compound	symmetry	system	theory	theoretical electronic band gap [eV]	experimental value
orthorhombic In5Ag2Sr	Immm	(100) facet, 11.0 Å thick film	DFT-PBEsol	0.0	-
RbKS	Pnma	-	hybrid DFT (HSE06)	3.2	-
rhombohedral ZnCu2Mg4	R-3m	(0001) facet, 14.1 Å thick film	HSEsol	0.0	-
C14 V2Zr	-	(10-10) facet, 13.4 Å thick film	HSE12s	0.0	bulk V2Zr (Fd-3m): band gap = 0 eV (a metal, no gap)
La2PdZn	P21/m	-	hybrid DFT (HSE06)	0.0	-
V2NiCu	P4/mmm	(110) surface, 7.0 Å film	hybrid DFT (HSE06)	0.0	-
monoclinic InPd7Sb2As2	C2/m	(001) facet, 15.1 Å thick film	hybrid DFT (HSE06)	0.0	-
Y5AuCu4	P4/mmm	(101) surface, 10.2 Å film	hybrid DFT (HSE06)	0.0	-
Mn3Ge2	R-3m	-	SCAN+rVV10	0.0	-
hexagonal Al3CrLa2	P63/mmc	-	hybrid DFT (HSE06)	0.0	-
InPtMg	-	(100)-oriented film, around 14 angstroms thick, outermost indium swapped out for aluminum	BEEF-vdW	0.0	-
monoclinic OsK2Cs2O4	C2/m	(010) facet, 6.4 Å thick film	hybrid DFT (HSE06)	1.2	-
BeCdHgS3	P3m1	-	hybrid DFT (HSE06)	1.9	-
rhombohedral NiBa3O4	R-3c	-	hybrid DFT (HSE06)	3.1	-
orthorhombic Ag2GeSTe2	Cmc21	(100) facet, 13.0 Å thick film	HSEsol	1.1	-
TiNa2O3	-	(001)-oriented film, around 8 angstroms thick, outermost sodium swapped out for silver	DFT-PBEsol	2.5	-